DFT results

1. cubic BN (space group F-43m), potassium interstitial defect (K_{i}), most stable configuration on the diffusion path: HSE06 hybrid DFT (remark: a rival form or path lies close; not checked against measurements) V_rel (q = +1, E_F = VBM) 18.7 Å³, relaxation volume at charge +1, Fermi level at the bottom of the conduction band 19.2 Å³
2. rhombohedral LaAlO3, hafnium–vacancy complex (HfAl–VO), most stable configuration of each charge state: DD-r2SCAN (remark: rough, as the host's stress is far from linear; not checked against measurements) V_rel (q = +1, E_F = VBM) 12.5 Å³, relaxation volume at charge +1, Fermi level at the bottom of the conduction band 11.1 Å³, change in formation energy per unit tensile biaxial strain in the (001) plane for charge state +1 with the Fermi level at the valence band maximum -263 meV/%, strain derivative of the defect formation energy for uniaxial stress along [100] (tensile strain positive), charge state +1, E_F at the VBM, minimum over defect orientations -89 meV/%, maximum strain derivative of the defect formation energy over orientations, uniaxial tension along [100], charge state +1, Fermi level at the VBM -46 meV/%